Simulation summary

We ran DFT (r2SCAN) on a dilute C solute in HfZr4N6 (Cmcm) and found that its E_sol(C_N) is 0.81 eV, its N-site substitutional solution enthalpy of C at solute saturation is 0.81 eV and its volume change per C atom substituting for N is 2.8 Å^3.

When a dilute C solute in Ga2Hf5N3 (R-3m) is calculated with DFT (r2SCAN), the E_sol(C_N) is -1.95 eV, the N-site substitutional solution enthalpy of C at solute saturation is -0.14 eV and the volume change per C atom substituting for N is 2.4 Å^3.

When an isolated C impurity in ScHf3N4 (Pm-3m) is calculated with DFT (r2SCAN), the E_sol(C_N) is -2.27 eV, the N-site substitutional solution enthalpy of C at solute saturation is -0.15 eV and the volume change per C atom substituting for N is 2.2 Å^3.

When an isolated C impurity in HfTi4N6 (Cmcm) is calculated with DFT (LDA), the E_sol(C_N) is 2.50 eV, the N-site substitutional solution enthalpy of C at solute saturation is 2.93 eV and the volume change per C atom substituting for N is 1.0 Å^3.